Simulation summary

Task: estimate the DD-PBE0 result for N on O's site in amorphous InGaZnO4 of low density (5.53 g/cm³) (at an O site originally bonded to Ga at 1.83 Å, Zn at 1.98 Å, In at 2.16 Å, Zn at 2.49 Å) (remark: a learned potential made the glass; not checked against measurements, and a related check on crystals missed; a single hole may be bound too weakly; one site in one model).
Answer: transition level below conduction band (+1/0) 1.98 eV, transition level below conduction band (0/-1) 1.14 eV, transition level above valence band (+1/0) 1.69 eV and transition level above valence band (0/-1) 2.54 eV

Q: What does r²SCAN give for F on O's site in amorphous Ga2O3 (at an O site originally bonded to Ga at 1.82 Å, Ga at 1.87 Å, Ga at 2.16 Å) (remark: a learned potential made the glass; not checked against measurements; one site in one model)?
A: The transition level below conduction band (+1/-1) is -0.22 eV.